{"formula": "Ta₅Ga₃", "case": "thin film exposing the (100) face, ~10 Å thick, outermost Ga replaced by Al", "xc": "HSE06", "calculated band gap [eV]": 0.00}
{"formula": "Ag₆GaAl", "sg": "P4/mmm, no. 123", "xc": "r2SCAN", "lattice parameter a [angstrom]": 4.059, "cell length c [angstrom]": 8.147}
{"formula": "TiTa₂Ru₄Al", "case": "thin film exposing the (110) face, ~9 Å thick, outermost Al replaced by Ga", "xc": "r2SCAN", "DOS near EF (about ±0.2 eV) [states/eV per atom]": 0.484}
{"formula": "PtAl₄Si", "sg": "R3̄m, no. 166", "case": "neutral platinum-site vacancy, 24-atom cell, μi = μi(pure element)", "xc": "PBEsol", "E_form [eV]": 4.04}
{"formula": "MgZr3Pd12", "sg": "P4/mmm", "case": "neutral C interstitial, 32-atom cell", "xc": "PBEsol", "DOS near EF (about ±0.4 eV) [states/eV per atom]": 0.367}
{"formula": "PdAu₂Zn₆", "sg": "C2/m, no. 12", "xc": "r2SCAN+SOC", "calculated band gap [eV]": 0.00}
{"formula": "RhCo₂Al₃", "sg": "P4/mmm, no. 123", "case": "(110) surface, film thickness 4.1 Å", "xc": "HSE06", "calculated band gap [eV]": 0.00}
{"formula": "SrZn₂P₂", "sg": "P3̄m1, no. 164", "case": "copper replacing zinc, sublattice concentration 1/12", "xc": "r2SCAN", "lattice parameter a [angstrom]": 4.063, "cell length c [angstrom]": 7.110, "average distance from the dopant site to its 4 nearest neighbors [angstrom]": 2.431, "ΔV_atom/V_atom [%]": -0.878}
{"formula": "In₆GaAs₇", "sg": "I4̄m2, no. 119", "case": "lead replacing indium (site 1 of 3), sublattice concentration 1/12", "xc": "SOGGA", "substitution energy [eV]": 1.20}
{"formula": "Y₂RuIr₃Si₄", "sg": "P4̄m2, no. 115", "case": "tin replacing silicon (site 2 of 3), sublattice concentration 1/16", "xc": "optB86b-vdW", "DOS near EF (about ±0.4 eV) [states/eV per atom]": 0.501}
{"formula": "Ag2CuAl4", "sg": "Imm2", "case": "(110) surface, 11.3 Å film", "xc": "HSE06", "remark": "doubtful: it includes the strain energy of another functional's geometry", "specific surface energy [J/m^2]": 0.65}
{"formula": "Au₃Cu₂", "case": "thin film exposing the (001) face, thickness ≈ 13 Å, indexed as {111} in the underlying tetragonal cell, Pd substituted for the outermost Au", "xc": "PBEsol", "avg. NN distance rNN [angstrom]": 2.579, "thickness excluding van der Waals radii [angstrom]": 11.85, "nearest-neighbour distance from a substitution site to the rest of the slab [angstrom]": 2.498}